| compound | space group | method | remark | result |
|---|---|---|---|---|
| Sc$_3$CoSi$_3$ | C2/m | r²SCAN | the magnetic order is undecided | highest magnetic moment on any atom 0.70 μB; J$_s$ 0.00 T; abs(P(E$_F$)) 0.00 %; energy change from FM to the most stable non-FM ordering -2 meV per magnetic atom |
| orthorhombic In$_2$W$_3$O$_{12}$ | - | r2SCAN with independent particles and HSE06's gap | - | Abbe's number 38.8; polarization anisotropy of the absorption onset 0.03 eV; independent-particle electronic dielectric constant 3.03; photovoltaic efficiency limit for an absorber thickness of 500 nm 0.0 %; absorption coefficient at 589 nm 0.00 per μm |
| Nd$_2$Zn$_2$Ga$_3$ | Cmcm | r²SCAN | - | r2SCAN superconducting coherence length in the clean limit 3693 nm; clean-limit London penetration depth (r2SCAN) 80 nm; electron–phonon coupling constant times mean square phonon energy 78.1 meV²; r2SCAN logarithmically averaged phonon energy ħω_log 12.9 meV |
| Ag2ZnGeSe2S2 | Pmn21 | r²SCAN | - | magnetic moment 0.00 μB/atom |
| K3Cu8Te2S4 | C2/m | r2SCAN+rVV10 | - | K$_0$ 47 GPa |
| ordered PbTe$_{0.5}$Se$_{0.5}$(10$\bar{1}$4) surface | R$\bar{3}$m | r²SCAN | - | ionization potential (IP) 4.71 eV |
| Ca$_3$Fe$_2$Zr$_2$SiO$_{12}$ | I4$_1$/acd | derived from displacements and Berry phases for the dielectric response (r2SCAN+U) | - | average frequency of the IR-active modes 195 cm-1 |
| NaO | Pm$\bar{3}$m | r²SCAN | - | transport spin polarization (negative if minority spins dominate) -100 %; min. plasma freq. over all directions 4.82 eV; largest principal value of the plasma frequency tensor 4.82 eV; resistivity–mean free path product 11.1 10⁻¹⁶ Ω m²; ρ$_{0λ}$ along the optimal transport axis 11.1 10⁻¹⁶ Ω m²; highest ρλ among the transport axes 11.1 10⁻¹⁶ Ω m² |
| Mg2Si2As3P | C2 | HSEsol | - | computed energy gap 1.71 eV |
| I-Cu$_2$WS$_4$ | I$\bar{4}$2m | TASK | - | computed E$_g$^dir − E$_g$ (TASK) 0.23 eV |
| ordered Ge$_{0.1875}$Si$_{0.8125}$(0 1 3) surface | P1 | r²SCAN | may be polar | surface energy per unit area 1.57 J/m^2 |
| TcNi$_7$(1 0 0) surface | Fm$\bar{3}$m | r²SCAN | - | surface energy per unit area 2.50 J/m^2 |
| YCuSb2 | P4/nmm | GGA-PBEsol | - | E$_{form}$ -0.67 eV atom⁻¹ |
| Sr$_3$Y$_2$Ge$_3$O$_{12}$ | Ia$\bar{3}$d | r²SCAN | - | computed Kane energy E$_P$ of the lowest direct interband transition 0.25 eV |
| HgCd2Te3 | Cc | HSE | - | computed minimum vertical gap between the valence and conduction bands 1.01 eV |
| Dy$_2$Hg$_3$(1 1 0) surface | I4/mmm | r²SCAN | - | work function φ 3.62 eV |